Computed values

formula	system	method	remark	shift of the vacuum level from the unmodified surface (against the potential deep in the slab) [eV]
GeO2(110) (rutile, initially clean) + 5.6 HF(ads) per nm²	in-plane supercell area: 1.07 nm2	r2SCAN+rVV10	sensitive to the slab's thickness	-0.21